DFT results

Zn4Cu2Mg in I4/mmm, In_Mg, 1 in 4 by HSE06 (remark: doubtful: it includes the strain energy of another functional's geometry) → energy of substitution 0.69 eV
BeGePAs in Cc, C_P, 1 in 8 by r²SCAN+D3(BJ) → energy of substitution 2.53 eV
Ni2B in I4/mcm, Fe_Ni, 1 in 16 by MACE-MPA-0 (machine-learned potential) → energy of substitution 0.24 eV
alpha-GeSe in Pnma, Mn_Ge, 1 in 16 by r²SCAN+rVV10 → energy of substitution -0.70 eV
Bi2HgRb2Cs2 in R-3m, Te_Bi, 1 in 8 by r²SCAN+D3(BJ)-ATM → energy of substitution -0.67 eV
Al6In2As3Sb5 in R3m, Ge_Sb (site 5 of 5), 1 in 15 by GAM (remark: doubtful: it includes the strain energy of another functional's geometry) → energy of substitution 0.88 eV
Au3LiNa2 in P6_3/mmc, K_Na, 1 in 12 by r²SCAN+SOC (remark: doubtful: it includes the strain energy of another functional's geometry) → energy of substitution 0.50 eV
InSc2Y3N6 in Cm, C_N (next to 2 In, 3 Sc and 1 Y), 1 in 12 by r²SCAN+D3(BJ) → energy of substitution 3.78 eV
BiPd9Fe2 in P4/mmm, Co_Pd (site 4 of 4), 1 in 18 by r²SCAN+rVV10 (remark: doubtful: it includes the strain energy of another functional's geometry) → energy of substitution 0.64 eV
rhombohedral Ga7Te10 in R32, no. 155, Au on the Te site (site 2 of 5), on 1 of 20 sublattice sites by HSE06 (remark: doubtful: it includes the strain energy of another functional's geometry) → energy of substitution 1.55 eV
rhombohedral double perovskite IrLaBa2O6, N_O, 1 in 18 by HSE06 (remark: doubtful) → energy of substitution 3.78 eV
V5S8 in C2/m, Mo substituting for V (site 2 of 3), 1 in 10 by r²SCAN+D3(BJ) (remark: doubtful: it includes the strain energy of another functional's geometry) → energy of substitution 0.39 eV
Ru4Zr3Sc in R-3m, Mg_Sc, 1 in 4 by GAM (remark: doubtful: it includes the strain energy of another functional's geometry) → energy of substitution 1.20 eV
AsO2, Se_O (site 1 of 3) in a sheet, 1 in 16 by PBEsol → energy of substitution 1.78 eV
Pd2BaP in I4_1/amd, Zn_Pd, 1 in 16 by MACE-MPA-0 (machine-learned potential) → energy of substitution 0.23 eV
Ti2GaC MAX phase in P63/mmc, Si substituting for Ga, 1 in 8 by PBEsol → energy of substitution -0.33 eV
HfGeO4 in I41/a, Y substituting for Hf, 1 in 4 by SevenNet-l3i5 (machine-learned potential) → energy of substitution 2.17 eV
Al2Ru in I4/mmm, Ge_Al, 1 in 32 by rMS-RPBEl → energy of substitution 0.83 eV
Rh3Nb13 in Amm2, Pt_Rh (next to 11 Nb and 3 Rh), 1 in 6 by PBEsol → energy of substitution -0.35 eV
plumboselite (Pb3SeO5), Te_Se, 1 in 4 by MACE-MPA-0 (machine-learned potential) (remark: doubtful: it includes the strain energy of another functional's geometry) → energy of substitution -0.49 eV
Sn3Pd12Ta in P4/mmm, Sb_Sn (site 2 of 2), 1 in 6 by r2SCAN → energy of substitution 0.63 eV
CuSc2Se in P2_1/m, Te_Se, 1 in 8 by r2SCAN → energy of substitution 1.49 eV
Au3PtZr2 in P4mm, Hf_Zr (next to 6 Au and 4 Pt), 1 in 8 by WC (remark: doubtful: it includes the strain energy of another functional's geometry) → energy of substitution -0.04 eV
UIn3 in Pm-3m, Si substituting for In, 1 in 24 by PBEsol → energy of substitution -0.01 eV